At the r2SCAN meta-GGA level, FeNiSn (P63/mmc) shows an enthalpy of formation of 0.02 eV per atom.
At the r2SCAN meta-GGA level, CoCuAl2 (Fm-3m) shows an enthalpy of formation of -0.34 eV per atom.
According to DFT (PBE), CaIr2Si2 (I4/mmm) has an enthalpy of formation of -0.93 eV per atom.
At the r2SCAN+rVV10 level, TiTcRuSb (P4mm) shows an enthalpy of formation of -0.36 eV per atom.
According to r2SCAN meta-GGA, NiAuSn2 (P63/mmc) has an enthalpy of formation of -0.17 eV per atom.
According to r2SCAN meta-GGA, RbNbMoO6 (R3m) has an enthalpy of formation of -2.38 eV per atom.
According to r2SCAN meta-GGA, BaAu2As2 (I4/mmm) has an enthalpy of formation of -0.57 eV per atom.
According to DFT (PBE), K2TeCl4 (P4/mmm) has an enthalpy of formation of -1.36 eV per atom.